With optB88-vdW on rev-vdW-DF2 geometries, we obtain for an ordered monolayer of the aminosilane C10H17NSi (O-H* + R-SiMe2(NMe2) → O-SiMe2R* + HNMe2, R = phenyl) on HfO₂(001) (monoclinic), hydroxylated, 7.6 bridging OH·nm⁻² (grafting density 2.53 molecules/nm², 2 per simulation cell) (remark: not checked against measurements) an energy change per molecule on reaction of the gas with the uncoated surface (negative if energy is released) of -1.15 eV.
Calculations on the etch step (*O)SiF3 + HF(g) + NH3(g) → *OH + NH3(g) + SiF4(g) (HF breaking the last Si-O back bond, with NH3 as the proton's relay; once the site has reacted with 1 HF) on amorphous SiO₂ with an OH coverage of 4.1 nm⁻² (bonded neighbors of one Si in the initial state: F (1.56 Å), F (1.57 Å), F (1.57 Å), O (1.59 Å), lateral cell area 1.45 nm²) with ωB97M-V//r²SCAN+rVV10 (remark: not checked against measurements; a proton is already shared or passed in the adsorbed state; one patch of a glass that a learned potential made; one site of one small amorphous model; the surface is metastable, as it has a lower form) yield an E_coads of both molecules before reaction (negative if bound) of -1.47 eV.
With r2SCAN, we obtain for a complex of hydrogen in an interstitial position and a sulfur-for-nitrogen substitution in GaN (spin-polarized, total moment 0 μB at charge state +2 and 1 μB at charge state +1) (remark: one charge is never the lowest (negative U); the pair isn't bound at some charges; from an extrapolated curve; such barriers missed their lab check, and real ones can be far lower) a classical electron capture barrier at charge +2 from the configuration coordinate diagram of 0.17 eV, an electron capture barrier from Marcus theory (initial charge state +2) of 0.18 eV and a nonradiative hole capture barrier in the Marcus approximation, charge state +1 before capture of 0.69 eV.
With r²SCAN+rVV10//rev-vdW-DF2, we obtain for (CH₃)₂NNH₂(a) → CH₃N(CH₂)NH₂(a) + H(a) on Rh(111) precovered with 1.3 hexafluoroacetylacetonato ligands/nm² (1.57 nm² cell, hfac: hexafluoroacetylacetonate) (remark: the same calculation in rev-vdW-DF2 missed its lab check on clean surfaces' barriers; the slab's lower magnetic state isn't used; the clean surface's cell may differ in width) a transition-state destabilization relative to the clean surface, both energies referenced to the gas (positive = less stable) of -0.49 eV.
Calculations on Si3H8 adsorbed on Si-terminated tetragonal WSi2(112) precovered with 8.0 Cl per nm² (1.24 nm² cell) with rev-vdW-DF2 (remark: this method missed its lab check on clean surfaces; the surface itself rearranges; the layer rearranges into a lower form than its reference; the layer has a lower arrangement that the search missed; may include a further rebuilding of the surface) yield an adsorbate binding energy (negative = attractive) of -0.48 eV and an adsorption energy relative to that on the clean surface (positive = destabilized) of 0.06 eV.
With r2SCAN, we obtain for Sn-doped InAs (F-43m, 5.6×10²⁰ cm⁻³, 3.12% of As sites substituted) (non-SOC calculation, ordered array of charge-neutral dopants, undoped r2SCAN+rVV10 cell parameters) (remark: not checked against measurements) an εv − εF for the undoped host with a jellium background at matched hole concentration of 0.181 eV.
With HSE06, we obtain for rhodium substituted on the Pt sublattice and paired with a neighbouring Se vacancy in free-standing 1T-PtSe₂ monolayer (remark: such values missed their lab check) a (+/0) thermodynamic transition level above the valence band edge of 0.27 eV, a (+/0) thermodynamic transition level below the conduction band edge of 1.71 eV, a CTL (+1/0) w.r.t. vacuum of -5.87 eV, a (0/-) thermodynamic transition level above the valence band edge of 1.19 eV, a (0/-) thermodynamic transition level below the conduction band edge of 0.79 eV and a CTL (0/-1) w.r.t. vacuum of -4.95 eV.
With r²SCAN on HSE06 geometries, we obtain for a complex of a germanium-for-aluminum substitution and a carbon-for-aluminum substitution in α-Al₂O₃ (R3̄c) (charge -1, spin 1/2, about C3 symmetry, nucleus: Al with 6 O at 1.89 to 1.94 Å, 2.95 Å from the atom with the most spin) (remark: this charge is never the stable one) a ²⁷Al CQ of 0.87 MHz and a Voronoi spin population of the atom of 0.010 electrons.
With r²SCAN+rVV10, we obtain for N-substituted t-phase Hf₀.₅Zr₀.₅O₂ (space group P42/nmc), 3.12% of anion sites N, 1.56% of O sites vacant for charge compensation (epitaxially strained to the (111) plane of the polar phase at 0% biaxial strain, in its own lowest-energy orientation, single Hf₁₆Zr₁₆O₆₁N₂ SQS) (remark: not checked against measurements) a smallest of the three pseudocubic lattice parameters of 5.072 Å, a median of the three pseudocubic lattice parameters of 5.083 Å and a longest pseudocubic lattice parameter of 5.170 Å.
Calculations on the reaction Mo((CH3)3CN)2(N(CH3)2)2* → Mo((CH3)3CN)2(N(CH3)2)* + N(CH3)2* on Si-terminated tetragonal MoSi2(112) precovered with 1.8 (CH3)3CN per nm² (1.65 nm² cell) with harmonic transition-state theory on rev-vdW-DF2 (remark: this method missed its lab check on clean surfaces' barriers; the surface itself rearranges; the barrier may be far too high, as the path may not begin at the reactant's lowest pose; the layer rearranges into a higher form than its reference, and a lower one may exist; may be too fast, as any rise to the separated fragments isn't counted) yield a 200 °C forward rate constant, log10(k/s⁻¹) of 2.8, a 300 °C forward rate constant, log10(k/s⁻¹) of 4.6 and a 400 °C forward rate constant, log10(k/s⁻¹) of 5.8.
Calculations on Se-doped SiGe (F-43m, 3.7×10²⁰ cm⁻³, 1.56% of Ge sites substituted) (ordered alloy phase, periodic dopants in the neutral charge state, undoped r2SCAN lattice vectors, spin-orbit effects omitted) with TASK on r²SCAN geometries (remark: not checked against measurements; its carriers are neither clearly free nor bound) yield a L-valley energy relative to the conduction band minimum in the undoped host of 0.541 eV.
With r²SCAN+rVV10, we obtain for a surface Cu atom (bonded to H and O; 1.0 Å below the adsorbate-free surface's top heavy atom; one of 2 alike) beside reacted SiH4 (split into SiH3 (on Cu and O) and H (on Cu)) on bare Cu2O(111) (coverage 0.81 per nm²) (remark: another termination may be more stable; the surface is metastable, as it has a lower form; includes a rearrangement of the slab; other products may be lower) a r(Cu-H) of 1.72 Å and a r(Cu-O) of 1.90 Å.
Calculations on the reaction Ir(cod)(Cp)* → Ir(cyclo[CCHCHCHCH])(cod)* + H* on Ir(111) precovered with 5.6 CO per nm² (1.61 nm² cell, cod: 1,5-cyclooctadiene) with optB88-vdW//rev-vdW-DF2 (remark: the same calculation in rev-vdW-DF2 missed its lab check on clean surfaces' barriers; the barrier may be too low, as DFT didn't follow the whole path) yield an activation energy (Ea) relative to the adsorbed reactant state of 0.02 eV and a transition-state destabilization relative to the clean surface, both energies referenced to the gas (positive = less stable) of -0.02 eV.
Calculations on gas-phase ligand exchange between RhF₆ and SiH(CH₃)₃ to form RhHF₅ and SiF(CH₃)₃ with PBE0-D3(BJ)//ωB97X-D3(BJ) (remark: not checked against measurements; a species has a lower, rearranged form) yield a reaction enthalpy ΔHr (298 K) of -205.0 kJ mol⁻¹.
Calculations on the aqueous conversion of [VO(NH3)(OH)(H2O)3]⁺ (distorted octahedral, doublet) to [VO(NH3)(OH)(H2O)2]⁺ (trigonal bipyramidal, doublet) (H₂O(l) used to balance the equation) with PBE0-D3(BJ)/SMD//B3LYP-D4 with no outer waters (remark: not checked against measurements) yield a ΔG°(25 °C) of -3.5 kJ mol⁻¹.
With rev-vdW-DF2, we obtain for single-layer SnS₂ stacked on polar single-layer CuBiP₂S₆ (√3×√3/1×1 supercell, twist angle 30°, polar layer strained to match, its polarization pointing away from SnS₂, which is on its Cu-free side) (remark: not checked against measurements) a ΔEv (SnS₂ edge minus polar-layer edge) of -0.455 eV, a top of the SnS₂ valence band referred to the vacuum level under the polar layer of -6.576 eV, a conduction band offset of SnS₂ relative to the polar layer of -0.971 eV and a lowest conduction-band energy of SnS₂ referred to the vacuum on the polar-layer side of the heterostructure of -5.058 eV.